r2SCAN+rVV10 predicts that a neutral Ge atom on Si's site in clean Si(001)-2×1 (2.36 nm² cell) has an average Ge–host bond length for Ge in the sixth atomic layer of 2.39 angstrom and a mean length of the Ge atom's bonds to the host (in the ninth atomic layer) of 2.39 Å.
r2SCAN+rVV10 gives the reaction Ge (adatom) + Al (top layer) → Ge (top layer) + Al (adatom) (incorporation of an adatom) on clean AlN (10-10) facet (1.23 nm² cell) a mean Ge–host bond length (Ge as an adatom) of 2.37 angstrom and an average bond length between Ge in the topmost layer and the host atoms of 2.23 angstrom.